DFT results

We ran GFN1-xTB (tight binding) on In5GaN6 in P3m1, #156 (+0.5% uniaxial strain along [0001]) and found that its E_strain is 0.143 meV/atom and its uniaxial stress (tension positive) is 0.550 GPa.

We ran EAM (force field) on Ti2CuAl3 in Cm, #8 (+1.5% biaxial strain in the (010) plane, other dimensions held) and found that its E_strain is 3.294 meV/atom and its average in-plane stress (tensile positive) is 2.049 GPa.

When an atomically thin sheet of ZrPtS4 (+1.6% uniaxial strain along a shortest lattice vector) is calculated with PET-OMat-S+D3(BJ) (machine-learned potential), the E_strain is 2.315 meV/atom and the uniaxial stress (tension positive) is 1.337 N/m.

We ran rigid-ion Morse (force field) on SnGe3O8 in Immm, #71 (-1.2% uniaxial strain along [010]) and found that its E_strain is 1.880 meV/atom and its uniaxial stress (tension positive) is -5.058 GPa.

When PbSnSSe in Pmm2, #25 (+2.4% shear strain between [100] and [010]) is calculated with PET-OMat-S (machine-learned potential), the E_strain is 0.648 meV/atom and the τ_shear is 0.311 GPa.

When Sr2ZrTiO6 in I4/m, #87 (+0.5% uniaxial strain along [001]) is calculated with PBEsol, the E_strain is 0.273 meV/atom and the uniaxial stress (tension positive) is 1.413 GPa.

We ran PBEsol on Ta2NbN3 in P-6, #174 (+2% biaxial strain in the (10-10) plane) and found that its E_strain is 16.70 meV/atom and its average in-plane stress (tensile positive) is 11.99 GPa.

We ran PET-OMat-S (machine-learned potential) on LaSb2 in Cmce, #64 (+2.4% biaxial strain in the (001) plane) and found that its E_strain is 11.54 meV/atom and its average in-plane stress (tensile positive) is 2.352 GPa.

We ran PBEsol on NbO2 in I41/a, #88 (-2.4% uniaxial strain along [001]) and found that its E_strain is 6.191 meV/atom and its uniaxial stress (tension positive) is -6.840 GPa.

When InGa2N3 in I-4m2 (-1% biaxial strain in the (001) plane) is calculated with CHGNet 0.3.0 (machine-learned potential), the E_strain is 0.928 meV/atom and the average in-plane stress (tensile positive) is -1.206 GPa.

We ran PBE on delafossite CuInO2 (+2% biaxial strain in the (0001) plane) and found that its E_strain is 4.755 meV/atom.

We ran PET-MAD-S 1.6 (machine-learned potential) on Lu2YSc3O9 in P3m1, #156 (-3% biaxial strain in the (0001) plane) and found that its E_strain is 22.38 meV/atom and its average in-plane stress (tensile positive) is -10.26 GPa.

We ran PBEsol on K3TaNb2O9 in Cmmm, #65 (+0.5% uniaxial strain along [010]) and found that its E_strain is 0.229 meV/atom and its uniaxial stress (tension positive) is 1.370 GPa.

When CsAgF3 in I4/mcm, #140 (-3.6% biaxial strain in the (100) plane, other dimensions held) is calculated with PET-OMat-S (machine-learned potential), the E_strain is 16.53 meV/atom and the average in-plane stress (tensile positive) is -4.314 GPa.

When Au3Ag3Sn2 in Pmm2 (+0.8% uniaxial strain along [010]) is calculated with PBEsol, the E_strain is 0.308 meV/atom and the uniaxial stress (tension positive) is 0.766 GPa.

When Si2GeO6 in C2 (+1.5% biaxial strain in the (001) plane) is calculated with PET-MAD-S 1.6 (machine-learned potential), the E_strain is 1.475 meV/atom and the average in-plane stress (tensile positive) is 1.203 GPa.

We ran PET-MAD-S 1.6 (machine-learned potential) on Mo5Ge3 in I4/mcm, #140 (+1.6% biaxial strain in the (001) plane, other dimensions held) and found that its E_strain is 11.53 meV/atom and its average in-plane stress (tensile positive) is 7.467 GPa.

When NiAl7 in C2/m (-2.25% biaxial strain in the (001) plane, other dimensions held) is calculated with MACE-MPA-0 (machine-learned potential), the E_strain is 10.37 meV/atom and the average in-plane stress (tensile positive) is -5.156 GPa.

When HfGeSi2O8 in Pmmm (+1.2% uniaxial strain along [100]) is calculated with PET-OMAD-S (machine-learned potential), the E_strain is 1.575 meV/atom and the uniaxial stress (tension positive) is 4.514 GPa.

We ran PBE on SrCaTi2O6 in Cmmm, #65 (+2% biaxial strain in the (001) plane, other dimensions held) and found that its E_strain is 9.931 meV/atom and its average in-plane stress (tensile positive) is 6.787 GPa.

When Ni6InAs in P4/mmm, #123 (+2.4% biaxial strain in the (100) plane) is calculated with MACE-MPA-0 (machine-learned potential), the E_strain is 7.920 meV/atom and the average in-plane stress (tensile positive) is 3.897 GPa.

When a sheet of FeCrO4 (+3% uniaxial strain in its plane, at right angles to a shortest lattice vector) is calculated with PET-OMat-S (machine-learned potential), the E_strain is 1.472 meV/atom and the uniaxial stress (tension positive) is 0.554 N/m.

We ran PET-OMat-S (machine-learned potential) on NiPt in R-3m, #166 (+1.5% shear strain between [0001] and [11-20]) and found that its E_strain is 0.787 meV/atom and its τ_shear is 1.246 GPa.

When MoSSe in P-6m2 (+1.6% biaxial strain in the (0001) plane, other dimensions held) is calculated with PET-MAD-S 1.6+D3(BJ) (machine-learned potential), the E_strain is 6.666 meV/atom and the average in-plane stress (tensile positive) is 3.331 GPa.

When CdHgZn2S4 in P3m1 (+2% biaxial strain in the (0001) plane) is calculated with Stillinger-Weber (force field), the E_strain is 7.905 meV/atom and the average in-plane stress (tensile positive) is 2.794 GPa.

We ran PET-OMAD-S (machine-learned potential) on Cd4Ca4As3PCl4 in P-6m2 (+0.5% biaxial strain in the (0001) plane) and found that its E_strain is 0.557 meV/atom and its average in-plane stress (tensile positive) is 0.638 GPa.

We ran r²SCAN+D3(BJ) on Ga2TeSe in P3m1, #156 (+0.8% biaxial strain in the (0001) plane) and found that its E_strain is 0.939 meV/atom and its average in-plane stress (tensile positive) is 0.802 GPa.

When SiGeC14 in Imm2 (+3% biaxial strain in the (001) plane, other dimensions held) is calculated with PBE (remark: doubtful), the E_strain is 29.20 meV/atom.

We ran PBEsol on HfZr2TiO8 in Pm, #6 (+1% uniaxial strain along [001], other dimensions held) and found that its E_strain is 0.659 meV/atom and its uniaxial stress (tension positive) is 1.351 GPa.

When YLuO3 in R32 (-2% biaxial strain in the (11-20) plane) is calculated with SevenNet-0 (machine-learned potential), the E_strain is 8.018 meV/atom and the average in-plane stress (tensile positive) is -4.554 GPa.

When orthorhombic TaNi3 (+0.5% uniaxial strain along [001]) is calculated with EAM (force field), the E_strain is 0.177 meV/atom and the uniaxial stress (tension positive) is 0.943 GPa.

We ran LDA on CuZn3Sn2 in Pmm2, #25 (+1.5% biaxial strain in the (100) plane) (remark: doubtful) and found that its E_strain is 4.423 meV/atom.